compound, system, theory, remark, result
"InGaZnO4 (amorphous, low density, 4.75 g/cm³)", "10 O atoms (those within 4 Å of the defect) at an O vacancy holding one H (charge +1; as H on metal; the missing O was bonded to 3 In; nearest metals In at 2.2 Å, In at 2.2 Å, In at 3.0 Å, Zn at 3.2 Å and In at 3.7 Å)", r2SCAN, "not checked against measurements; a learned potential made the glass; without the cell's charged background, about 0.2 eV higher per unit of positive charge", average initial-state O 1s BE shift vs. the same atoms in the defect-free cell 0.15 eV
amorphous 1:3:6 indium-gallium-zinc oxide, "10 non-hydroxyl O atoms (those within 4 Å of the defect) at interstitial H (charge +1; as a hydroxyl; nearest metals Zn at 2.5 Å, Zn at 2.7 Å, In at 2.7 Å, Zn at 2.7 Å and Ga at 2.8 Å)", r2SCAN, "not checked against measurements; a learned potential made the glass; includes a lasting rearrangement of the glass; without the cell's charged background, about 0.2 eV higher per unit of positive charge", average initial-state O 1s BE shift vs. the same atoms in the defect-free cell 0.09 eV
amorphous In-Ga-Zn oxide (In:Ga:Zn = 1:1:2), "12 non-hydroxyl O atoms (those within 4 Å of the defect) at interstitial H (charge -1; as a hydroxyl; nearest metals Ga at 2.3 Å, Zn at 2.4 Å, Zn at 2.5 Å, Zn at 2.5 Å and In at 3.1 Å)", r2SCAN, "not checked against measurements; a learned potential made the glass; it may ionize in a larger cell; metals trap two of the electrons, and in HSE06 such forms are almost never as stable as charge +1; without the cell's charged background, about 0.2 eV higher per unit of positive charge", average initial-state O 1s BE shift vs. the same atoms in the defect-free cell 0.03 eV
amorphous 2:1:2 indium-gallium-zinc oxide, "10 non-hydroxyl O atoms (those within 4 Å of the defect) at interstitial H (charge +1; as a hydroxyl; nearest metals Ga at 2.3 Å, Zn at 2.5 Å, In at 2.5 Å, Ga at 2.6 Å and Zn at 2.9 Å)", r2SCAN, "not checked against measurements; a learned potential made the glass; without the cell's charged background, about 0.2 eV higher per unit of positive charge", average initial-state O 1s BE shift vs. the same atoms in the defect-free cell 0.13 eV
W(001)/o-Hf0.5Zr0.5O2/W(001) capacitor, model's 5 O atoms bonded to two Hf and one W in the orthorhombic Hf0.5Zr0.5O2 in a stack, PBEsol on r²SCAN geometries, atoms' shifts narrowly missed their lab check; one small model of the interface; the shift's zero is unsure by a few tenths of an eV, mean initial-state O 1s binding-energy shift (relative to the mean line 3 to 5.5 Å from the metal in the orthorhombic Hf0.5Zr0.5O2) 0.16 eV; lowest initial-state O 1s binding-energy shift (relative to the mean line 3 to 5.5 Å from the metal in the orthorhombic Hf0.5Zr0.5O2) 0.09 eV; highest initial-state O 1s binding-energy shift (relative to the mean line 3 to 5.5 Å from the metal in the orthorhombic Hf0.5Zr0.5O2) 0.27 eV
amorphous In-Ga-Zn oxide (In:Ga:Zn = 10:1:1), "105 O atoms, defect-free, quenched sample 4", r2SCAN, not checked against measurements; a learned potential made the glass, "mean O 1s core-level binding-energy shift in the initial-state approximation for the 40 sites bonded to 4 In, with respect to the mean of all O sites 0.05 eV"
amorphous 1:3:2 indium-gallium-zinc oxide, "21 non-hydroxyl O atoms (those within 4 Å of the defect) at an O vacancy holding two H (charge +2; as one H on metal and a hydroxyl; the missing O was bonded to 1 Ga and 3 Zn; nearest metals Ga at 1.7 Å, Zn at 2.1 Å, Zn at 2.2 Å, Zn at 2.7 Å and Ga at 3.0 Å)", r2SCAN, "not checked against measurements; a learned potential made the glass; includes a lasting rearrangement of the glass; without the cell's charged background, about 0.2 eV higher per unit of positive charge", average initial-state O 1s BE shift vs. the same atoms in the defect-free cell 0.19 eV
HfO2 film on the Si(001) substrate, model's 3 O atoms bonded to two Si in the amorphous HfO2 in a stack, PBEsol on HSE06 geometries, atoms' shifts narrowly missed their lab check; one small model of the interface, "⟨ΔE_B⟩ of O 1s (initial state, zero at the mean line inside the amorphous HfO2) 0.55 eV; lowest initial-state contribution to the oxygen 1s chemical shift from the mean peak position inside the amorphous HfO2 0.41 eV; highest initial-state O 1s binding energy shift with respect to the average inside the a-HfO2 0.81 eV"